DFT results

[r2SCAN+rVV10] amorphous HfF4, top Hf atom (originally bonded to 6 F) carrying 4 H (the surface has 4 F fewer), 1.39 nm² cell (remark: includes a rearrangement of the surface; one site of one small amorphous model): Bader charge of the Hf atom = 2.51 e, total Bader charge on the ligands = -2.10 e, Δz(Hf), outward positive = -0.61 Å, bond length from the Hf atom to its nearest bonded surface atom = 2.11 Å, residual coordination number of the Hf atom to the surface = 2